Compound & Space group & Theory & Voigt–Reuss–Hill shear modulus [GPa] & Isotropic Young's modulus in the Voigt–Reuss–Hill (VRH) scheme [GPa] & Polycrystalline Poisson's ratio ν (Hill average) & Longitudinal sound velocity v$_{l}$ (polycrystalline) [km s⁻¹] & Polycrystalline shear wave velocity [km s⁻¹] & θ$_{D}$ from elastic constants [K] \\
\hline
VNi$_{5}$ & C2/m & MACE-MPA-0 (machine-learned potential) & 94.86 & 247.8 & 0.306 & 6.308 & 3.333 & 496.3 \\